DFT results

compound	space group	system	functional	remark	result	measured
Rb2NbCl6	Fm-3m	neutral Nb_i center, 36 atoms/cell	PBEsol	-	average DOS within approximately ±0.4 eV of the Fermi level 0.741 states/eV per atom	-
CBiO3	R-3m	two-dimensional structure, 1-layer	HISS	-	computed lowest direct band-gap energy E_dir 3.736 eV	-
Mg2AuZn3	R-3m	Pb_Mg center, 25% Pb doping	OFR2	-	average DOS within approximately ±0.4 eV of the Fermi level 0.296 states/eV per atom	-
1T-NbS2	-	-	r2SCAN+D3(BJ)	-	bulk elastic modulus 47 GPa	NbS2 (phase not stated): bulk modulus = 57 GPa
ZrTe	P-6m2	Ca substituting for Zr, 5.56% Ca	LDA	-	average DOS within approximately ±0.4 eV of the Fermi level 0.475 states/eV per atom	-
ZnInGaSe3Te	P1	neutral Zn_i center, 35-atom supercell, elemental reference states	PET-OMAD-S (machine-learned potential)	-	formation energy 0.41 eV	-
HfWZn4	F-43m	neutral N_i center, 24-atom supercell, elemental reference states	PBEsol	-	formation energy -0.21 eV	-
GeSiC	Cm	neutral V_Si center (next to 1 C), 36-atom supercell, elemental reference states	HSE06	doubtful: it includes the strain energy of another functional's geometry	formation energy 1.41 eV	-
PtNiAl3	P3m1	(11-20) face, 8.2 Å thick film	r2SCAN	-	mean nearest-neighbor separation 2.449 Å; slab thickness between the outermost nuclei 6.233 Å; smallest interatomic separation 2.386 Å	-
GaAl4PAs4	Cm	-	LDA	-	orientationally averaged effective hole mass (harmonic average) 0.220 m_e	-
Cd2SeTe	Pm	neutral Cu_i center, 24-atom supercell, elemental reference states	HSE06	doubtful: it includes the strain energy of another functional's geometry	formation energy 1.75 eV	-
MnNi5	P-62m	(10-10) surface, 11.1 Å film	PBEsol	-	electron work function 4.63 eV	-